HSE predicts that KCuC2 (space group P4/mmm) has a D_calc of 2.265 g cm⁻³, an average nearest-neighbor distance ⟨dNN⟩ of 1.866 Å, an a-axis length of 4.328 Å, a c-axis lattice parameter of 4.956 Å and an avg. NN distance at the K site (8 neighbors) of 3.123 Å.
In the lab, Pm2O3 (P-3m1) shows a = 3.802, c = 5.954 Å (hexagonal A-type) and a density of 7.49 g/cm³ (A-form (hexagonal)). GGA-PBEsol gives Pm2O3 (space group P-3m1) an a-axis length of 3.785 Å, a c-axis lattice parameter of 5.908 Å, a D_calc of 7.653 g cm⁻³ and an average nearest-neighbor distance ⟨dNN⟩ of 2.346 Å.
GGA-PBEsol gives RhPt5 (space group Cmmm) a volume per atom of 14.8 Å3/atom.
r²SCAN gives TaW3Si8 (space group C2/m) (strained +3.6% in shear between [001] and [010]) an average nearest-neighbor distance ⟨dNN⟩ of 2.592 Å, a min. Ta–1NN distance of 2.614 Å and a longest center-to-vertex distance in the Ta coordination polyhedron of 2.672 Å.